Calculated properties

Task: estimate the SevenNet-0 (machine-learned potential) result for RuFe2Co (P4/mmm) (remark: doubtful: it relaxed to a cell whose proportions differ from the given one's by over 8%).
Answer: min. optical phonon freq. at Γ (imag. as negative) 159.4 cm-1

Task: estimate the DFT (LDA) result for CuAl (P-6m2) (-2.25% uniaxial strain along [0001]).
Answer: min. optical phonon freq. at Γ (imag. as negative) 195.5 cm-1